Simulation summary

## gas-phase dissociation HfPh(OMe)3⁻ → HfPh(OMe)2⁻ + OCH3
ωB97M-V//ωB97X-D3(BJ) results
remark: not checked against measurements; the ion is at best metastable
energy change on dissociation at 0 K: 4.44 eV

## the reactant complex of the gas-phase ligand exchange MoO2Br2 + BH3 → MoH(O)2Br + BH2Br, singlet
ωB97M-V//ωB97X-D3(BJ) results
remark: not checked against measurements
H_rel (298 K, separated reactants as zero): -74.2 kJ/mol

## bare NiSi(010), in the setting Pnma, whose b is the shortest axis, surface Ni atom (bonded to 5 Si, and to In of the adsorbate; 0.1 Å below the adsorbate-free surface's top heavy atom) beside intact adsorbed InMe3, coverage 0.89 per nm²
PBEsol ΔSCF on r2SCAN+rVV10 geometries results
remark: its lab check passed, but had no case like this; the thin slab distorts; the surface is metastable, as it has a lower form; partly dissociated, with a bond stretched by over 18%; its calibration, in a metal, may not carry over; at best metastable, as a reacted form is lower
E_B(Ni 2p3/2) (E_F = 0, calibrated to one experimental line): 853.13 eV

## Σ = 9 (114) symmetric tilt boundary about [11̄0] in bcc tungsten decorated with interstitial oxygen, O at one atom per 0.21 nm² of GB, loading along the GB normal at 0 K, no Poisson relaxation, 34-site bicrystal cell, narrowest dimension 4.5 Å, GB separation 13 Å, strain from clean bicrystal length L_0, σ > 0 in tension
RPBE results
remark: not fully relaxed
σ_n at ε = 15%: 12.7 GPa

## gas-phase reaction Se(NEt2)2 + NH3 → Se(NH2)(NEt2) + HNEt2
CCSD(T)//ωB97M-V results
remark: not checked against measurements; the barrier from the reactants' complex may be much higher
single-step enthalpy of the transition state relative to separated reactants at 298 K: 135.9 kJ/mol

## gas-phase dissociative electron attachment e⁻ + HfF4(NHMe2) → HfF3(NHMe2) + F⁻
ωB97M-V//ωB97X-D3(BJ) results
remark: not checked against measurements
0 K thermochemical limit for the reaction: 3.73 eV

## O-vacancy defect near the interface of an amorphous Al₂O₃ film on amorphous In₃GaZn₂O₈, 5.1 Å into the amorphous Al2O3 from interface 2, total charge +1, reaction: H in the O vacancy → the vacancy + H on a nearby anion
r2SCAN meta-GGA results
remark: one path at one site in one model; only H's modes are counted; not checked against measurements
change in forward barrier height due to zero-point energy, for hydrogen: -0.068 eV
ΔE_ZPE‡ (forward, D): -0.048 eV
change in reverse barrier height due to zero-point energy, H case: -0.169 eV
zero-point contribution to the barrier of the back reaction with deuterium: -0.120 eV
ZPE correction to the reaction energy (H): 0.101 eV
zero-point energy correction to the reaction energy, with deuterium: 0.072 eV

## the reaction SiHN(CH3)2* → N(CH3)2* + SiH* on Si-terminated HfSi(210) (axes b < c < a)
rev-vdW-DF2 results
remark: this method missed its lab check
transition-state energy relative to the adsorbed reactant: 0.94 eV

## wurtzite BeO [P63mc], As on O's site, in the growth that favours it most, with chemical potentials relative to the elements of -0.3 eV for As and -5.85 eV for O
r2SCAN with HSE06 band edges results
remark: not converged with the cell's size; not checked against measurements
formation energy at the VBM for charge state +2: 0.40 eV
formation energy at the VBM for charge state +1: 3.44 eV
formation energy at the VBM for charge state 0: 7.26 eV
formation energy at the VBM for charge state -1: 12.08 eV
defect formation energy at mid-gap: 7.26 eV

## the reaction Ru(cymene)(tmm)* + O* → Ru(tmm)* + cyclo[C(CH(CH3)2)CH(O)CHC(CH3)CHCH]* on Ru(0001), cymene: p-cymene, tmm: trimethylenemethane
rev-vdW-DF2 results
remark: this method puts whole depositions too far uphill
reaction energy E_rxn, non-interacting separate adsorbates: -1.52 eV

## bare monoclinic HfO2(001), ordered monolayer of the amine C6H7N (R-NH2 → RNH2*, R = phenyl)
r2SCAN+rVV10 on rev-vdW-DF2 geometries results
remark: this kind of calculation missed its lab check; at one density or more, includes a rearrangement of the surface
more stable of the coverages 2.53 and 3.79 by energy per molecule: 2.53 molecules/nm²

## monoclinic Ga₂O₃, missing Ga atom, Ga site in a shell of 4 O, mean radius 1.84 Å, charge states +2 and +1 with net moments of 3 μB and 2 μB respectively
HSE06 hybrid DFT results
remark: the same atoms are lower as another defect; the spin is unsure; the host also self-traps holes; such barriers missed their lab check, and real ones can be far lower
classical activation energy for hole capture at charge +1, from the CC diagram: 0.14 eV

## amorphous InGaZnO4, O atom (neighbours Ga at 1.87 Å (which has 4 O), Ga at 1.92 Å (4 O), In at 2.11 Å (5 O); 2.56 Å from the defect) at an O vacancy (charge +2; the missing O was bonded to 2 In and 2 Ga; nearest metals Ga at 2.2 Å, In at 2.3 Å, Ga at 2.3 Å, In at 2.7 Å and Zn at 3.0 Å)
r2SCAN meta-GGA results
remark: such values missed their lab check; a learned potential made the glass; includes a lasting rearrangement of the glass
C_Q(¹⁷O): 6.55 MHz
EFG asymmetry parameter η: 0.33

## AlN(0001), with NH2 on three in four of the top Al atoms and NH3 on the rest, reaction N-H* + HfCp2Cl2 → N-Hf(C5H5)Cl2* + CpH (with that N pulled off the surface, so that the unit has no bond to the surface; HfCp2Cl2 = dichlorobis(cyclopentadienyl)hafnium), 1.00 nm² cell, gas at 10 Pa
transition-state theory on HSE06-D3(BJ)//r2SCAN+rVV10 results
remark: r2SCAN+rVV10 missed its lab check on sticking probabilities; a higher saddle may lie on the way; a lower path may exist; a product has no bond to the surface, and might desorb; the polar slab has an unscreened field; with estimated vibrations
log10 of the site-normalized net reaction rate in s⁻¹ at 150 °C, with competing channels neglected: -28.6
log10 of the site-normalized net reaction rate in s⁻¹ at 250 °C, with competing channels neglected: -23.4
log10 of the site-normalized net reaction rate in s⁻¹ at 350 °C, with competing channels neglected: -19.8
log10 of the site-normalized net reaction rate in s⁻¹ at 450 °C, with competing channels neglected: -17.2

## p(2×2) asymmetric-dimer reconstruction of clean Ge(100), C atom (in CH3; bonded to 3 H, and to Ge of the surface) of reacted AlMe3 (split into C2H6Al (on Ge) and CH3 (on Ge)), at a coverage of 0.78/nm²
r2SCAN ΔSCF on r2SCAN+rVV10 geometries results
remark: its lab check passed, but had no case like this; other products may be lower
C 1s binding energy (referenced to the vacuum level of the adsorbate-free surface, calibrated to one measured line): 288.57 eV

## bare hexagonal La2O3(0001), reaction HfCl4 → HfCl3* + Cl* (dissociative adsorption), surface cell area 1.20 nm²
transition-state theory on ωB97M-V//r2SCAN+rVV10 results
remark: r2SCAN+rVV10 missed its lab check on barriers; a lower path may exist; the saddle may be that of another motion
log10 of the rate constant in s⁻¹ from the adsorbed state at 100 °C: 1.4
log10 of the rate constant in s⁻¹ from the adsorbed state at 200 °C: 3.7
log10 of the rate constant in s⁻¹ from the adsorbed state at 300 °C: 5.2
log10 of the rate constant in s⁻¹ from the adsorbed state at 400 °C: 6.3